[DFT-r2SCAN] Ca2Zn3GaGe4 (C222), Si dopant on a Ge site (site 1 of 3), on 1 of 12 sublattice sites: lattice parameter a = 6.135 Å, cell length b = 6.133 Å, c-axis length = 10.37 Å, average bond length at the dopant site (4 nearest neighbors) = 2.505 Å, change in average atomic volume = -0.559 %
[DFT-r2SCAN] TiTa2 (I4/mmm), Sn dopant on a Ta site, on 1 of 18 sublattice sites: lattice parameter a = 3.318 Å, c-axis length = 9.707 Å, average bond length at the dopant site (14 nearest neighbors) = 3.076 Å, change in average atomic volume = 0.460 %